Simulation summary

Within HSE06, tetragonal NbMoPd intermetallic in P4/nmm, no. 129 ((001) in-plane biaxial strain of +2%, no out-of-plane cell relaxation) is found to have a mean density of states in a window of roughly ±0.2 eV centred on EF of 0.505 states/eV per atom, an elastic strain energy of 20.59 meV atom⁻¹ and an avg. in-plane stress (+ = tension) of 9.783 GPa.
trigonal cesium palladium fluoride Cs2PdF6 in P-3m1, no. 164 was studied in PBEsol, where its calculated direct band gap equals 2.278 eV.
Within PBEsol, tetragonal NiAu3 intermetallic in P4/mmm, no. 123 ((001) biaxial strain, ε = -4.5%) (remark: without LO-TO splitting) is found to have a highest Γ-point phonon frequency of 227 cm^-1.
rhombohedral cadmium boride CdB in R-3m, no. 166 was studied in r²SCAN, where its crystal density equals 7.521 g/cc, its nearest-neighbor distance averaged over all atoms equals 2.248 Å, its a-axis lattice constant equals 3.154 Å and its mean distance d_avg of the 6 nearest atoms from the Cd site equals 2.676 Å.
Within PBEsol, tetragonal CuNiGaAl intermetallic in P4mm, no. 99 is found to have a Debye temperature (elastic) of 380.7 K.
Within DD-PBE0, rhombohedral cesium rubidium bismuth fluoride CsRb2BiF6 in R3, no. 146 is found to have a calculated band gap Eg of 8.74 eV.
rhombohedral BaAu intermetallic in R-3m, no. 166 was studied in PET-OMat-S (machine-learned potential), where its softest optical mode frequency at q = 0 (negative if unstable) equals 34.68 cm^-1.
Cu3TaS2Te2 in Cmm2 (+3% uniaxial strain along [010], other dimensions held) was studied in r²SCAN, where its static dielectric constant equals 7.3.